Relaxed structures from a DFT study of vanadium on In's site in free-standing monolayer InSe

They can include metastable forms and reference structures, such as a clean host or a free molecule. Learned potentials proposed many of the starting structures, and made any amorphous part.

A slab (In71Se72V, net moment 2 μB), relaxed in HSE06:
144
Lattice="24.2335 0 0 -12.1167 20.9868 0 0 0 21" pbc="T T F"
Se 4.045 2.336 7.837
Se 20.188 2.336 7.836
Se -2.018 5.833 7.842
Se 2.018 5.833 7.842
Se -8.074 16.323 7.84
Se 8.074 16.322 7.841
Se 12.116 16.316 7.835
Se -6.056 19.818 7.839
Se 6.056 19.818 7.841
Se 0 2.265 7.91
Se 8.079 2.331 7.855
Se 12.117 2.331 7.856
Se 16.154 2.331 7.856
Se 6.058 5.832 7.855
Se 10.097 5.83 7.857
Se 14.136 5.83 7.857
Se 18.175 5.831 7.856
Se -4.039 9.327 7.86
Se 0 9.328 7.857
Se 4.039 9.327 7.86
Se 8.077 9.328 7.856
Se 12.117 9.328 7.857
Se 16.156 9.328 7.857
Se -6.059 12.825 7.859
Se -2.019 12.825 7.858
Se 2.019 12.825 7.858
Se 6.059 12.825 7.859
Se 10.096 12.824 7.856
Se 14.138 12.824 7.855
Se -4.038 16.322 7.856
Se 0 16.323 7.857
Se 4.038 16.322 7.857
Se -2.02 19.821 7.859
Se 2.02 19.821 7.859
Se -10.156 19.855 7.908
Se 10.156 19.855 7.911
In 12.117 0 9.111
In 16.162 -0.002 9.107
In -2.012 3.492 9.077
In 2.01 3.492 9.077
In 6.055 3.496 9.102
In 10.097 3.497 9.109
In 14.136 3.497 9.11
In 18.179 3.496 9.103
In -4.034 6.991 9.108
In 0 6.992 9.102
In 4.034 6.991 9.107
In 8.077 6.996 9.11
In 12.117 6.996 9.11
In 16.156 6.996 9.11
In -6.058 10.493 9.112
In -2.019 10.493 9.111
In 2.019 10.493 9.111
In 6.059 10.493 9.112
In 10.097 10.493 9.11
In 14.137 10.494 9.11
In -8.079 13.998 9.106
In -4.039 13.991 9.111
In 0 13.991 9.112
In 4.039 13.991 9.111
In 8.079 13.998 9.107
In 12.117 13.995 9.102
In -10.098 17.499 9.075
In -6.062 17.491 9.1
In -2.019 17.488 9.11
In 2.019 17.489 9.111
In 6.061 17.491 9.101
In 10.097 17.498 9.076
In -8.087 20.981 9.074
In -4.046 20.985 9.106
In 8.086 20.982 9.077
In 0 0.001 9.392
In 4.047 0.028 11.87
In 8.068 -0.001 11.906
In 12.117 0 11.911
In 16.166 -0.002 11.907
In 20.189 0.029 11.873
In 2.044 3.488 11.873
In 6.063 3.501 11.902
In 10.098 3.497 11.908
In 14.135 3.497 11.909
In 18.171 3.501 11.903
In 22.19 3.488 11.873
In -4.032 6.988 11.908
In 0 6.984 11.902
In 4.032 6.988 11.908
In 8.078 6.997 11.909
In 12.117 6.996 11.91
In 16.156 6.997 11.909
In -6.058 10.494 11.911
In -2.018 10.492 11.91
In 2.018 10.491 11.91
In 6.059 10.493 11.911
In 10.096 10.493 11.909
In 14.137 10.493 11.909
In -8.081 14.001 11.907
In -4.04 13.993 11.91
In 0 13.991 11.911
In 4.04 13.993 11.91
In 8.081 14.001 11.907
In 12.117 13.986 11.902
In -6.068 17.495 11.9
In -2.022 17.489 11.909
In 2.022 17.489 11.91
In 6.069 17.495 11.902
In 10.118 17.471 11.872
In 14.115 17.471 11.871
V 0.001 0 12.224
Se 0 2.285 13.105
Se -10.136 19.845 13.102
Se 10.139 19.845 13.103
Se 4.044 2.334 13.162
Se 8.077 2.331 13.159
Se 12.117 2.332 13.165
Se 16.157 2.331 13.16
Se 20.19 2.335 13.164
Se -2.013 5.807 13.157
Se 2.014 5.807 13.157
Se 6.057 5.829 13.16
Se 10.097 5.829 13.162
Se 14.137 5.829 13.163
Se 18.176 5.829 13.161
Se -4.037 9.322 13.161
Se 0 9.317 13.159
Se 4.037 9.322 13.161
Se 8.078 9.327 13.165
Se 12.117 9.329 13.162
Se 16.156 9.328 13.165
Se -6.063 12.83 13.161
Se -2.021 12.825 13.164
Se 2.021 12.825 13.164
Se 6.063 12.83 13.161
Se 10.097 12.827 13.159
Se 14.137 12.827 13.159
Se -8.094 16.34 13.155
Se -4.048 16.329 13.158
Se 0 16.325 13.164
Se 4.048 16.329 13.159
Se 8.095 16.34 13.157
Se 12.117 16.318 13.162
Se -6.08 19.827 13.156
Se -2.025 19.822 13.16
Se 2.025 19.823 13.16
Se 6.081 19.827 13.157

A slab (In71Se72V, charge -1, net moment 3 μB), relaxed in r2SCAN+rVV10:
144
Lattice="24.0428 0 0 -12.0214 20.8217 0 0 0 21" pbc="T T F"
Se 4.008 2.314 7.745
Se 12.026 2.316 7.749
Se 10.022 5.787 7.749
Se 2.006 19.664 7.75
Se 0.003 2.222 7.837
Se 8.016 2.315 7.75
Se 16.037 2.315 7.756
Se 20.047 2.303 7.779
Se -1.997 5.768 7.76
Se 2.003 5.776 7.752
Se 6.013 5.784 7.751
Se 14.031 5.786 7.753
Se 18.04 5.777 7.762
Se -4.006 9.248 7.76
Se 0 9.246 7.759
Se 4.008 9.251 7.751
Se 8.019 9.257 7.751
Se 12.026 9.259 7.754
Se 16.03 9.256 7.757
Se -6.015 12.728 7.76
Se -2.006 12.723 7.755
Se 2.003 12.722 7.754
Se 6.013 12.727 7.751
Se 10.024 12.732 7.758
Se 14.023 12.735 7.764
Se -8.023 16.207 7.761
Se -4.013 16.198 7.759
Se -0.001 16.195 7.754
Se 4.011 16.196 7.758
Se 8.021 16.204 7.768
Se 12.017 16.21 7.782
Se -10.093 19.711 7.833
Se -6.016 19.667 7.75
Se -2.005 19.666 7.75
Se 6.022 19.665 7.767
Se 10.1 19.712 7.826
In 12.022 -0.001 9.021
In -1.966 3.442 9.049
In 1.982 3.443 9.03
In 5.996 3.461 9.024
In 10.017 3.469 9.022
In 14.034 3.468 9.025
In 18.052 3.457 9.039
In -3.99 6.926 9.034
In 0.004 6.923 9.035
In 3.999 6.929 9.026
In 8.013 6.94 9.022
In 12.026 6.943 9.024
In 16.039 6.939 9.029
In -6.007 10.413 9.03
In -2.001 10.406 9.03
In 2.004 10.405 9.027
In 6.01 10.412 9.022
In 10.02 10.42 9.027
In 14.029 10.421 9.031
In -8.018 13.903 9.035
In -4.01 13.885 9.03
In -0.001 13.88 9.027
In 4.01 13.882 9.027
In 8.018 13.892 9.03
In 12.021 13.905 9.042
In -10.021 17.398 9.049
In -6.023 17.363 9.035
In -2.008 17.354 9.027
In 2.006 17.353 9.027
In 6.018 17.355 9.042
In 10.018 17.409 9.044
In -8.047 20.815 9.028
In -4.02 20.82 9.025
In 4.018 20.819 9.028
In 8.064 20.794 9.041
In 0.017 0.007 9.479
In 3.987 0.01 11.81
In 12.018 0 11.805
In 16.023 -0.002 11.81
In -1.965 3.431 11.834
In 1.998 3.442 11.813
In 6.005 3.466 11.808
In 10.019 3.471 11.805
In 14.032 3.47 11.809
In 18.049 3.46 11.823
In -3.988 6.925 11.819
In 0.007 6.92 11.823
In 4 6.932 11.81
In 8.015 6.941 11.806
In 12.026 6.944 11.808
In 16.039 6.94 11.814
In -6.006 10.413 11.815
In -2.001 10.406 11.814
In 2.004 10.404 11.812
In 6.009 10.408 11.806
In 10.021 10.418 11.811
In 14.029 10.421 11.815
In -8.017 13.905 11.82
In -4.01 13.885 11.814
In -0.002 13.879 11.811
In 4.006 13.879 11.812
In 8.011 13.879 11.813
In 12.022 13.903 11.825
In -10.03 17.407 11.834
In -6.023 17.368 11.823
In -2.008 17.354 11.812
In 2.002 17.352 11.812
In 6.016 17.354 11.828
In 10.014 17.376 11.831
In -4.014 20.819 11.809
In 8.029 20.811 11.828
V 11.866 20.726 12.26
Se 0.034 2.284 13.08
Se 4.023 2.321 13.098
Se 8.021 2.317 13.08
Se 12.024 2.315 13.08
Se 16.027 2.314 13.088
Se 20.036 2.309 13.106
Se -1.997 5.775 13.101
Se 2.015 5.785 13.094
Se 6.017 5.787 13.08
Se 10.023 5.786 13.08
Se 14.028 5.786 13.084
Se 18.036 5.784 13.091
Se -4.005 9.251 13.087
Se 0.001 9.25 13.086
Se 4.011 9.253 13.084
Se 8.017 9.255 13.081
Se 12.025 9.256 13.085
Se 16.031 9.256 13.088
Se -6.012 12.727 13.088
Se -2.005 12.723 13.087
Se 2 12.72 13.084
Se 6.006 12.715 13.086
Se 10.017 12.724 13.091
Se 14.027 12.729 13.093
Se -8.018 16.206 13.1
Se -4.009 16.197 13.086
Se -0.004 16.193 13.084
Se 3.998 16.189 13.089
Se 8.003 16.171 13.095
Se 12.019 16.202 13.105
Se -10.016 19.711 13.082
Se -6 19.675 13.094
Se -2.001 19.668 13.084
Se 1.992 19.665 13.085
Se 5.981 19.668 13.093
Se 9.863 19.582 13.255

A slab (In71Se72V, charge -1, net moment 3 μB), relaxed in HSE06:
144
Lattice="24.2335 0 0 -12.1167 20.9868 0 0 0 21" pbc="T T F"
Se 4.037 2.331 7.773
Se 8.078 2.333 7.765
Se 12.122 2.333 7.763
Se 16.165 2.333 7.772
Se 20.21 2.322 7.804
Se -2.014 5.812 7.784
Se 2.016 5.82 7.772
Se 6.059 5.83 7.765
Se 10.102 5.833 7.762
Se 14.142 5.832 7.768
Se 18.182 5.823 7.779
Se -4.039 9.321 7.775
Se -0.002 9.32 7.774
Se 4.037 9.325 7.764
Se 8.082 9.332 7.764
Se 12.121 9.333 7.769
Se 16.157 9.329 7.773
Se -6.064 12.829 7.776
Se -2.024 12.822 7.77
Se 2.016 12.823 7.768
Se 6.057 12.827 7.765
Se 10.103 12.834 7.774
Se 14.133 12.836 7.78
Se -8.09 16.337 7.785
Se -4.046 16.325 7.774
Se -0.004 16.321 7.768
Se 4.039 16.323 7.773
Se 8.081 16.33 7.786
Se 12.116 16.343 7.806
Se -6.067 19.822 7.771
Se -2.022 19.82 7.763
Se 2.02 19.819 7.764
Se 6.065 19.82 7.785
Se 10.163 19.859 7.836
Se 0.004 2.246 7.853
Se -10.168 19.867 7.853
In 8.066 -0.002 9.018
In 12.116 -0.002 9.013
In 1.994 3.472 9.033
In 6.045 3.49 9.019
In 10.096 3.497 9.013
In 14.145 3.495 9.018
In 18.195 3.485 9.036
In -4.024 6.982 9.031
In 0.002 6.98 9.032
In 4.03 6.985 9.018
In 8.076 6.996 9.014
In 12.121 6.999 9.017
In 16.166 6.994 9.024
In -6.055 10.495 9.025
In -2.019 10.488 9.024
In 2.018 10.487 9.02
In 6.056 10.493 9.014
In 10.099 10.503 9.019
In 14.139 10.504 9.024
In -8.082 14.011 9.031
In -4.043 13.994 9.024
In -0.003 13.989 9.02
In 4.038 13.99 9.02
In 8.078 13.999 9.024
In 12.116 14.016 9.038
In -6.07 17.499 9.032
In -2.025 17.491 9.02
In 2.018 17.489 9.02
In 6.062 17.491 9.036
In 10.094 17.543 9.042
In -8.111 20.978 9.032
In 4.045 20.984 9.022
In 8.122 20.958 9.04
In -1.975 3.468 9.055
In -10.1 17.542 9.056
In 0.003 0.002 9.475
In 4.02 0.009 11.83
In 8.073 -0.001 11.816
In 12.112 -0.001 11.811
In 2.015 3.473 11.831
In 6.055 3.496 11.817
In 10.099 3.498 11.811
In 14.143 3.496 11.817
In 18.193 3.486 11.833
In -4.023 6.982 11.829
In 0.006 6.978 11.833
In 4.034 6.99 11.817
In 8.079 6.997 11.812
In 12.121 6.998 11.815
In 16.165 6.993 11.822
In -6.055 10.495 11.823
In -2.019 10.488 11.822
In 2.018 10.487 11.819
In 6.054 10.49 11.812
In 10.099 10.501 11.818
In 14.138 10.503 11.823
In -8.082 14.011 11.83
In -4.043 13.994 11.823
In -0.004 13.989 11.819
In 4.035 13.988 11.82
In 8.068 13.985 11.82
In 12.115 14.014 11.835
In -6.069 17.503 11.833
In -2.026 17.491 11.819
In 2.015 17.488 11.819
In 6.056 17.489 11.836
In 10.08 17.506 11.843
In 4.027 20.983 11.819
In 8.082 20.966 11.84
In -1.973 3.458 11.855
In -10.106 17.549 11.856
V 11.992 20.908 12.308
Se 0.041 2.347 13.112
Se 4.06 2.344 13.089
Se 8.087 2.336 13.066
Se 12.118 2.333 13.065
Se 16.152 2.33 13.075
Se 20.196 2.322 13.092
Se -2.016 5.826 13.088
Se 2.034 5.838 13.08
Se 6.066 5.836 13.066
Se 10.101 5.832 13.065
Se 14.137 5.831 13.07
Se 18.177 5.828 13.079
Se -4.039 9.325 13.075
Se 0 9.327 13.074
Se 4.041 9.328 13.069
Se 8.079 9.329 13.065
Se 12.118 9.329 13.07
Se 16.156 9.328 13.074
Se -6.06 12.826 13.075
Se -2.022 12.824 13.073
Se 2.014 12.821 13.071
Se 6.048 12.813 13.073
Se 10.094 12.824 13.076
Se 14.136 12.829 13.08
Se -8.078 16.328 13.09
Se -4.039 16.323 13.074
Se -0.006 16.32 13.07
Se 4.024 16.315 13.076
Se 8.056 16.291 13.084
Se 12.11 16.332 13.093
Se -10.054 19.849 13.116
Se -6.041 19.83 13.08
Se -2.017 19.823 13.069
Se 2.003 19.819 13.072
Se 6.019 19.819 13.082
Se 9.925 19.725 13.238

A slab (In71Se72V, charge -2, net moment 4 μB), relaxed in r2SCAN+rVV10:
144
Lattice="24.0428 0 0 -12.0214 20.8217 0 0 0 21" pbc="T T F"
Se 4.008 2.314 7.738
Se 8.015 2.315 7.749
Se 2.001 5.777 7.747
Se 6.013 5.784 7.749
Se 10.024 5.787 7.749
Se 4.007 9.251 7.75
Se 8.02 9.257 7.75
Se -6.02 19.668 7.75
Se -0.002 2.222 7.829
Se 12.028 2.315 7.753
Se 16.037 2.314 7.756
Se 20.048 2.305 7.78
Se -1.997 5.771 7.758
Se 14.033 5.785 7.757
Se 18.04 5.775 7.768
Se -4.008 9.247 7.764
Se 0 9.249 7.76
Se 12.028 9.258 7.756
Se 16.031 9.254 7.76
Se -6.018 12.729 7.764
Se -2.008 12.722 7.758
Se 2.003 12.724 7.758
Se 6.012 12.727 7.753
Se 10.024 12.73 7.755
Se 14.024 12.733 7.764
Se -8.028 16.209 7.76
Se -4.016 16.198 7.76
Se -0.003 16.195 7.757
Se 4.007 16.197 7.756
Se 8.018 16.202 7.763
Se 12.018 16.207 7.779
Se -10.1 19.716 7.835
Se -2.006 19.667 7.753
Se 2.008 19.664 7.752
Se 6.025 19.667 7.776
Se 10.099 19.708 7.801
In 7.999 -0.001 9.024
In 12.023 -0.002 9.025
In 16.037 0 9.033
In -1.964 3.447 9.048
In 1.981 3.442 9.02
In 5.995 3.462 9.021
In 10.017 3.469 9.023
In 14.035 3.468 9.03
In 18.051 3.454 9.043
In -3.99 6.925 9.038
In 0.003 6.924 9.033
In 3.999 6.929 9.022
In 8.014 6.94 9.022
In 12.027 6.943 9.028
In 16.04 6.938 9.035
In -6.009 10.413 9.036
In -2.003 10.406 9.033
In 2.005 10.406 9.029
In 6.011 10.411 9.022
In 10.021 10.419 9.028
In 14.03 10.42 9.034
In -8.021 13.905 9.038
In -4.011 13.886 9.033
In -0.003 13.88 9.031
In 4.01 13.885 9.03
In 8.02 13.89 9.029
In 12.02 13.902 9.041
In -10.026 17.401 9.049
In -6.026 17.363 9.034
In -2.011 17.355 9.029
In 2.004 17.352 9.03
In 6.016 17.352 9.042
In 10.017 17.41 9.031
In -8.05 20.818 9.026
In 8.074 20.794 9.036
In 0.001 0.005 9.469
In 3.976 0.013 11.812
In 8.003 -0.001 11.812
In 12.02 -0.001 11.813
In 16.023 -0.002 11.819
In -1.959 3.436 11.836
In 2.004 3.447 11.805
In 6.004 3.467 11.808
In 10.018 3.47 11.81
In 14.034 3.469 11.818
In 18.05 3.453 11.829
In -3.988 6.925 11.826
In 0.009 6.923 11.824
In 4.003 6.936 11.81
In 8.015 6.941 11.809
In 12.027 6.943 11.816
In 16.04 6.938 11.823
In -6.008 10.414 11.824
In -2.002 10.406 11.821
In 2.005 10.406 11.817
In 6.009 10.407 11.81
In 10.021 10.417 11.816
In 14.03 10.419 11.822
In -8.02 13.908 11.826
In -4.012 13.886 11.821
In -0.004 13.88 11.819
In 4.007 13.883 11.819
In 8.01 13.875 11.814
In 12.02 13.899 11.827
In -10.037 17.413 11.837
In -6.028 17.368 11.825
In -2.012 17.354 11.818
In 2 17.35 11.82
In 6.014 17.351 11.831
In 10.011 17.373 11.821
In 8.05 20.804 11.827
V 11.854 20.744 12.256
Se 0.046 2.294 13.087
Se 4.021 2.324 13.099
Se 8.018 2.317 13.084
Se 12.023 2.315 13.087
Se 16.027 2.312 13.1
Se 20.045 2.303 13.105
Se -1.994 5.775 13.106
Se 2.018 5.786 13.092
Se 6.016 5.787 13.082
Se 10.021 5.786 13.086
Se 14.028 5.785 13.093
Se 18.04 5.778 13.097
Se -4.006 9.25 13.095
Se 0.002 9.25 13.091
Se 4.011 9.252 13.089
Se 8.017 9.254 13.086
Se 12.024 9.256 13.092
Se 16.031 9.254 13.098
Se -6.016 12.73 13.095
Se -2.007 12.723 13.094
Se 2.001 12.722 13.091
Se 6.006 12.714 13.09
Se 10.017 12.723 13.096
Se 14.026 12.73 13.098
Se -8.025 16.21 13.105
Se -4.015 16.2 13.092
Se -0.007 16.194 13.092
Se 3.998 16.192 13.099
Se 8.004 16.168 13.094
Se 12.012 16.202 13.102
Se -10.035 19.72 13.082
Se -6.008 19.678 13.094
Se -2.005 19.67 13.088
Se 1.994 19.663 13.095
Se 5.993 19.67 13.088
Se 9.877 19.57 13.262

A slab (In71Se72V, charge -2, net moment 4 μB), relaxed in r2SCAN+rVV10:
144
Lattice="24.0428 0 0 -12.0214 20.8217 0 0 0 21" pbc="T T F"
Se 4.009 2.315 7.746
Se 8.017 2.316 7.747
Se 12.028 2.317 7.747
Se 6.014 5.785 7.748
Se 10.025 5.788 7.746
Se 4.009 9.251 7.75
Se 8.021 9.259 7.747
Se 6.015 12.729 7.749
Se -2.005 19.668 7.749
Se 2.009 19.667 7.748
Se 0.005 2.22 7.832
Se 16.04 2.317 7.754
Se 20.05 2.305 7.78
Se -1.995 5.768 7.763
Se 2.003 5.777 7.75
Se 14.034 5.787 7.752
Se 18.042 5.779 7.762
Se -4.005 9.247 7.762
Se 0.001 9.247 7.758
Se 12.029 9.261 7.752
Se 16.033 9.257 7.758
Se -6.015 12.73 7.762
Se -2.005 12.723 7.756
Se 2.004 12.723 7.753
Se 10.026 12.734 7.754
Se 14.025 12.736 7.762
Se -8.024 16.21 7.762
Se -4.012 16.199 7.757
Se 0 16.196 7.754
Se 4.011 16.197 7.755
Se 8.023 16.206 7.764
Se 12.021 16.212 7.78
Se -10.096 19.716 7.829
Se -6.017 19.669 7.75
Se 6.025 19.667 7.764
Se 10.1 19.714 7.813
In 8.002 0.001 9.023
In 12.024 0.001 9.02
In 16.042 0 9.026
In -1.96 3.441 9.05
In 1.981 3.445 9.027
In 5.999 3.463 9.022
In 10.019 3.471 9.02
In 14.036 3.469 9.025
In 18.054 3.459 9.04
In -3.989 6.926 9.037
In 0.006 6.925 9.036
In 4.001 6.93 9.024
In 8.015 6.942 9.02
In 12.028 6.945 9.023
In 16.041 6.94 9.031
In -6.006 10.414 9.033
In -2 10.407 9.032
In 2.005 10.406 9.027
In 6.012 10.413 9.02
In 10.022 10.421 9.025
In 14.03 10.423 9.031
In -8.018 13.904 9.036
In -4.009 13.887 9.031
In 0 13.881 9.027
In 4.011 13.883 9.026
In 8.021 13.894 9.026
In 12.023 13.906 9.039
In -10.021 17.405 9.049
In -6.021 17.364 9.035
In -2.007 17.355 9.027
In 2.007 17.354 9.026
In 6.019 17.356 9.038
In 10.021 17.412 9.037
In -8.048 20.816 9.027
In 8.067 20.795 9.037
In 0.013 0.007 9.476
In 3.981 0.011 11.812
In 8.007 0.001 11.811
In 12.019 0.002 11.807
In 16.025 0 11.812
In -1.957 3.429 11.838
In 2 3.443 11.813
In 6.008 3.468 11.809
In 10.021 3.472 11.807
In 14.035 3.471 11.813
In 18.052 3.461 11.826
In -3.987 6.926 11.825
In 0.01 6.922 11.826
In 4.003 6.934 11.812
In 8.017 6.943 11.807
In 12.029 6.945 11.811
In 16.041 6.941 11.819
In -6.005 10.414 11.821
In -2 10.407 11.819
In 2.005 10.405 11.815
In 6.011 10.409 11.807
In 10.023 10.419 11.812
In 14.031 10.422 11.818
In -8.017 13.906 11.824
In -4.009 13.887 11.819
In -0.001 13.881 11.816
In 4.008 13.881 11.815
In 8.012 13.879 11.812
In 12.023 13.903 11.826
In -10.03 17.413 11.837
In -6.022 17.369 11.825
In -2.008 17.355 11.815
In 2.004 17.353 11.815
In 6.018 17.355 11.827
In 10.017 17.378 11.827
In 8.036 20.809 11.827
V 11.872 20.735 12.262
Se 0.042 2.287 13.094
Se 4.025 2.324 13.098
Se 8.023 2.319 13.084
Se 12.025 2.317 13.083
Se 16.029 2.314 13.093
Se 20.041 2.307 13.105
Se -1.994 5.773 13.104
Se 2.019 5.785 13.096
Se 6.019 5.788 13.083
Se 10.024 5.788 13.083
Se 14.03 5.786 13.088
Se 18.038 5.783 13.097
Se -4.004 9.251 13.094
Se 0.003 9.251 13.092
Se 4.013 9.253 13.086
Se 8.019 9.256 13.084
Se 12.026 9.258 13.088
Se 16.032 9.256 13.093
Se -6.012 12.729 13.093
Se -2.004 12.725 13.092
Se 2.003 12.722 13.088
Se 6.008 12.716 13.088
Se 10.018 12.726 13.093
Se 14.027 12.731 13.097
Se -8.019 16.209 13.102
Se -4.009 16.199 13.091
Se -0.002 16.195 13.088
Se 4.002 16.192 13.091
Se 8.007 16.172 13.093
Se 12.019 16.204 13.104
Se -10.019 19.714 13.094
Se -6.002 19.678 13.094
Se -2.002 19.67 13.086
Se 1.994 19.667 13.088
Se 5.987 19.67 13.093
Se 9.875 19.584 13.254

A slab (In71Se72V, charge -2, net moment 2 μB), relaxed in r2SCAN+rVV10:
144
Lattice="24.0428 0 0 -12.0214 20.8217 0 0 0 21" pbc="T T F"
Se 4.005 2.312 7.729
Se 8.012 2.314 7.737
Se 12.025 2.315 7.735
Se 16.038 2.315 7.74
Se -2 5.77 7.745
Se 1.999 5.775 7.739
Se 6.009 5.782 7.736
Se 10.021 5.785 7.733
Se 14.031 5.785 7.741
Se -0.003 9.247 7.746
Se 4.005 9.25 7.736
Se 8.017 9.256 7.735
Se 12.025 9.258 7.739
Se 16.03 9.254 7.745
Se -2.01 12.723 7.743
Se 2.001 12.723 7.742
Se 6.01 12.726 7.735
Se 10.022 12.729 7.739
Se -8.027 16.207 7.747
Se -4.018 16.198 7.747
Se -0.004 16.196 7.742
Se 4.008 16.196 7.74
Se -6.024 19.667 7.74
Se -2.01 19.667 7.738
Se 2.005 19.665 7.737
Se 0.001 2.222 7.817
Se 20.047 2.301 7.774
Se 18.04 5.776 7.751
Se -4.009 9.247 7.751
Se -6.02 12.728 7.751
Se 14.022 12.733 7.752
Se 8.022 16.204 7.76
Se 12.016 16.207 7.769
Se -10.103 19.712 7.826
Se 6.022 19.666 7.756
Se 10.097 19.71 7.795
In 7.996 -0.002 9.013
In 12.019 -0.001 9.008
In 16.037 0 9.014
In -1.963 3.446 9.034
In 1.98 3.442 9.014
In 5.993 3.46 9.01
In 10.015 3.469 9.008
In 14.033 3.467 9.012
In 18.049 3.457 9.03
In -3.992 6.926 9.025
In 0.001 6.924 9.022
In 3.997 6.929 9.011
In 8.011 6.939 9.007
In 12.024 6.942 9.011
In 16.038 6.938 9.019
In -6.01 10.412 9.022
In -2.004 10.407 9.02
In 2.002 10.405 9.014
In 6.008 10.411 9.007
In 10.019 10.418 9.012
In 14.027 10.418 9.019
In -8.022 13.904 9.026
In -4.013 13.885 9.02
In -0.004 13.88 9.015
In 4.008 13.883 9.014
In 8.017 13.886 9.014
In 12.017 13.901 9.028
In -10.024 17.396 9.037
In -6.028 17.362 9.024
In -2.011 17.355 9.015
In 2.005 17.352 9.014
In 6.013 17.354 9.027
In 10.021 17.412 9.028
In -8.054 20.817 9.017
In 8.068 20.789 9.028
In 0.001 0.007 9.462
In 3.972 0.01 11.802
In 12.015 -0.001 11.796
In 16.022 0 11.799
In -1.96 3.432 11.821
In 1.998 3.442 11.8
In 6.001 3.465 11.797
In 10.017 3.469 11.795
In 14.032 3.467 11.801
In 18.048 3.458 11.816
In -3.99 6.924 11.813
In 0.004 6.92 11.812
In 3.999 6.933 11.799
In 8.013 6.939 11.795
In 12.024 6.941 11.798
In 16.038 6.938 11.807
In -6.01 10.412 11.81
In -2.004 10.407 11.808
In 2.001 10.404 11.803
In 6.007 10.407 11.795
In 10.018 10.415 11.8
In 14.028 10.417 11.807
In -8.022 13.906 11.814
In -4.013 13.885 11.808
In -0.006 13.879 11.804
In 4.005 13.881 11.803
In 8.008 13.873 11.799
In 12.017 13.896 11.814
In -10.037 17.403 11.825
In -6.029 17.367 11.814
In -2.012 17.354 11.803
In 2.002 17.35 11.803
In 6.012 17.353 11.815
In 10.021 17.381 11.819
In -4.022 20.819 11.8
In 8.044 20.801 11.82
V 11.841 20.728 12.247
Se 0.037 2.281 13.071
Se 4.019 2.322 13.09
Se 8.018 2.317 13.07
Se 12.022 2.314 13.071
Se 16.026 2.312 13.083
Se 20.043 2.305 13.09
Se -1.998 5.771 13.093
Se 2.014 5.784 13.082
Se 6.014 5.786 13.069
Se 10.019 5.785 13.071
Se 14.026 5.783 13.075
Se 18.036 5.78 13.086
Se -4.008 9.249 13.081
Se -0.001 9.249 13.078
Se 4.009 9.252 13.074
Se 8.014 9.253 13.071
Se 12.021 9.254 13.076
Se 16.028 9.253 13.084
Se -6.017 12.728 13.081
Se -2.008 12.724 13.081
Se 1.999 12.721 13.075
Se 6.003 12.714 13.077
Se 10.013 12.72 13.082
Se 14.023 12.727 13.084
Se -8.024 16.208 13.095
Se -4.014 16.199 13.079
Se -0.006 16.194 13.076
Se 3.998 16.19 13.082
Se 8.006 16.169 13.074
Se 12.016 16.195 13.096
Se -10.042 19.713 13.065
Se -6.011 19.676 13.084
Se -2.007 19.669 13.075
Se 1.992 19.665 13.075
Se 5.986 19.67 13.077
Se 9.864 19.57 13.271
